DFT results

We ran r2SCAN on HSE06 geometries on a defect pair of N on the O site and Fe on the Ga site in β-Ga₂O₃ in C2/m, no. 12 (charge +1, spin 5/2, on the Ga site with 6 O at a mean 2.00 Å and the O site with 3 Ga at a mean 1.87 Å, about Cs symmetry, nucleus: Ga with 3 O at 1.83 to 1.86 Å and 1 N at 1.96 Å, 3.39 Å from the atom with the most spin, mean of 2 alike) and found that its C_Q(⁶⁹Ga) is -20.4 MHz and its site spin magnetisation (Voronoi-cell integration) is 0.005 electrons.
When Sr on the Ga site in GaN (charge +1, spin 1, about Cs symmetry, nucleus: Ga with 4 N at 1.92 to 1.96 Å, 1.96 Å from the atom with the most spin, mean of 2 alike) is calculated with DD-PBE0 on HSE06 geometries, the C_Q(⁶⁹Ga) is 22.7 MHz and the site spin magnetisation (Voronoi-cell integration) is -0.007 electrons.